| Formula | Case | Theory | Remark | Mean H-F ICOHP (added H bonded to 1 F) [eV] | Mean H-F bond order ICOBI (added H bonded to 1 F) |
|---|---|---|---|---|---|
| initially clean α-MoO3(010) surface after adsorption of 1.5 HF molecules per nm² | 1.29 nm² supercell | r²SCAN+rVV10 | from a provisional projection; the slab may be too thin | -9.16 | 0.64 |